When Pb2ZrTiO6(110) [perovskite (100)] on top of KYS2(10-14) is calculated with r2SCAN+rVV10 with HSE06 band edges, the valence band discontinuity ΔEv (positive if higher in Pb2ZrTiO6) is -1.03 eV.